DFT results

With MACE-MPA-0 (machine-learned potential), we obtain for Fe4HfMnO8 (space group F-43m) (remark: not the ground state; doubtful: the cell and its end members may not have kept one structure) an energy of mixing from Fe2HfO4 and Fe2MnO4 in the Fd-3m structure of 31.26 meV/atom.